compound; space group; system; method; remark; result
ZrGe; Pnma; (110) surface, 5.1 Å film; r²SCAN+D3(BJ); -; work function Φ 4.0 eV
MoTi2Mg; P4/mmm; (110) facet, film thickness 9.1 Å; r²SCAN+rVV10; doubtful: it includes the strain energy of another functional's geometry; surface energy per unit area 2.1 J/m2
inverse trirutile V2WO6; -; (001) facet, film thickness 8.6 Å; GGA-PBEsol; -; work function Φ 3.7 eV
scheelite zirconium germanate; -; Mn(Ge) defect, 1 out of 4; GGA-PBEsol; -; "net spin magnetization integrated over the cell 3 Bohr magnetons; largest single-site spin moment (m_max) 2.398 Bohr magnetons"
L10 PtCo; P4/mmm; Ag(Co) defect, 1 out of 16; GGA-PBEsol; -; "cell parameter a 2.667 Å; unit-cell parameter c 3.697 Å; average distance from the impurity site to the 12 nearest atoms 2.715 Å; lattice volume change on a per-atom basis 1.477 %"
TaMg2N3; -; (100)-oriented slab, ~10 Å slab cut parallel to {11-20} of the hexagonal parent structure, with Ca occupying the outermost Mg sites; HISS; -; computed band gap 2.9 eV
Zn3PtPd3Sc2; Cm; -; WC; -; density of states within about 0.4 eV of the Fermi energy 0.352 states/eV per atom
Mo3WNb; I4mm; (110) facet, film thickness 4.5 Å; r²SCAN+SOC; -; density of states within about 0.2 eV of the Fermi energy 1.028 states/eV per atom
LiNbO3-type zinc metagermanate; -; Si(Zn) defect, 1 out of 8; r²SCAN+rVV10; doubtful: it includes the strain energy of another functional's geometry; energy of substitution 0.1 eV
ordered YGa1.5Al1.5; R-3m; -; optB86b-vdW; -; density of states within about 0.4 eV of the Fermi energy 0.361 states/eV per atom
Mo5Nb7; Cmmm; Vac(Mo)^{0} defect (next to 4 Mo and 4 Nb), 24-atom cell, Mo-rich growth conditions; GGA-PBEsol; -; E_f 3.7 eV
PdBaGe2; R-3m; (11-20) facet, film thickness 12.8 Å; r²SCAN; -; "mean nearest-neighbour (NN) spacing 2.754 Å; slab thickness between the outermost nuclei 11.30 Å; minimum interatomic distance 2.505 Å"
Ga5Sr; P6/mmm; (11-20) facet, film thickness 11.4 Å; r²SCAN+SOC; doubtful; density of states within about 0.2 eV of the Fermi energy 0.447 states/eV per atom
vanadium; Fd-3m; (001) facet, film thickness 8.0 Å; TM; -; density of states within about 0.2 eV of the Fermi energy 1.157 states/eV per atom
RuTa2Sc; Immm; (010) facet, film thickness 6.7 Å; HISS; doubtful: it includes the strain energy of another functional's geometry; surface energy per unit area 2.5 J/m2
Tl2SeI4; I4/mmm; (101) facet, film thickness 11.7 Å; HISS; -; E_vac − E_CBM 3.6 eV
Ti6Pt7Al16; Fm-3m; Pd substituting for Pt (site 1 of 2), 1 in 7; GGA-PBEsol; -; density of states within about 0.4 eV of the Fermi energy 0.352 states/eV per atom
GaBNP; C2/m; nanosheet, 3-layer-thick film; HSE06+D3; -; computed lowest direct band-gap energy E_dir 3.015 eV
SrV3O8; C2/m; (110) surface, 14.0 Å film; GGA-PBEsol; -; magnetic moment per atom 0.1 μB per atom
FeRu2HfC; C2/m; -; r²SCAN; -; V/N 13 Å^3/atom
cadmium diarsenide; I4122; Ta(Cd) defect, 1 out of 8; r²SCAN; doubtful: the moment doesn't fit the electron count, so bands are partly filled on this k-mesh; "net spin magnetization integrated over the cell 1.148 Bohr magnetons; largest single-site spin moment (m_max) 0.733 Bohr magnetons"
Y3Sc3In2N8; P2/m; C substituting for N (next to 1 In, 2 Sc and 3 Y), 1 in 16; HSE06; -; "computed max. energy gap near EF 0.983 eV; computed electronic gap between occupied and empty levels 0.000 eV"
Pt2YB; P3212; Pd(Pt) defect, 1 out of 18; TM; doubtful: it includes the strain energy of another functional's geometry; energy of substitution 0.5 eV
AlGa2N2As; Imm2; Mg(Al) defect, 1 out of 5; r²SCAN; -; density of states within about 0.4 eV of the Fermi energy 0.097 states/eV per atom
Pt2Ni8Ga; C2/m; (001) surface, 10.9 Å film; HSEsol; -; work function Φ 4.6 eV
Al3PSb2; P3m1; Vac(Al)^{0} defect (site 3 of 6), 36-atom cell, chemical potentials of the pure elements; r²SCAN; -; E_f 3.0 eV
GaAuSe2; P42/m; -; r²SCAN; -; V/N 31 Å^3/atom
Ca2IrInN; P4/mmm; O substituting for N, 1 in 6; r²SCAN; -; "cell parameter a 5.089 Å; unit-cell parameter c 3.835 Å; average distance from the impurity site to the 2 nearest atoms 2.076 Å; lattice volume change on a per-atom basis -0.201 %"
Au5Pd4Sc; P-1; (001) facet, film thickness 12.1 Å; GGA-PBEsol; -; surface energy per unit area 1.5 J/m2
AlCu2Hf; P63/mmc; (10-10) facet, film thickness 10.8 Å; r²SCAN; -; surface energy per unit area 2.5 J/m2
Pt4VS3Se7; Cm; nanosheet, 1L nanosheet; r²SCAN+D3(BJ); -; cleaving energy 0.5 J/m2
AgPt4; R-3m; (10-11) facet, film thickness 7.2 Å; HSE06; -; computed band gap 0.0 eV